Calculated properties

Compound; Case; Method; Closest O(ads)–Ru(surf) contact [Å]; Longest O-C bond length in the adsorbate [Å]; Carbon–hydrogen bond length in the adsorbate [Å]
HCOO on the methylcyclopentadienyl-modified Ru(0001) slab (initial MeCp surface density 1.9 per nm²); A = 1.59 nm²; rev-vdW-DF2; 2.14; 1.27; 1.11